Calculated properties

Sc2S5 (Fmmm)
functional: r2SCAN+rVV10
net magnetization: 0.00 μ_B/atom

VO (Pmmn)
functional: r2SCAN+rVV10
net magnetization: 0.00 μ_B/atom